[r²SCAN+rVV10] hydroxylated (101) surface of α-cristobalite SiO2, 4.9 OH nm⁻², all single silanols, reaction O-SbCl2* + Te(SiMe3)2 → O-SbCl(Te(SiMe3))* + SiMe3Cl (ligand swap with a co-reactant; following O-H* + SbCl3 → O-SbCl2* + HCl; the grafted Sb is bonded to one O of the surface), 1.63 nm² supercell: transition-state interatomic distance of the Sb–Te bond made in the reaction = 2.79 Å, transition-state interatomic distance of the Si–Cl bond made in the reaction = 2.50 Å, transition-state interatomic distance of the Te–Si bond broken in the reaction = 3.20 Å, transition-state interatomic distance of the Sb–Cl bond broken in the reaction = 2.84 Å, lower bound on the magnitude of the imaginary frequency at the transition state = 122 1/cm